formula, space group, case, theory, remark, ¹³⁹La isotropic hyperfine coupling constant [MHz], anisotropic ¹³⁹La hyperfine coupling constant b (A∥ = a + 2b) [MHz]
hexagonal La2O3, "P-3m1, #164", "Y replacing La neighboring the O vacancy, charge +1, spin 1/2, on the O site with 6 La at a mean 2.73 Å, about Cs symmetry, nucleus: La with 7 O at 2.35 to 2.74 Å, 7.33 Å from the atom with the most spin", PBEsol on HSE06 geometries, the isotropic part lacks core polarization, 14.6, 0.20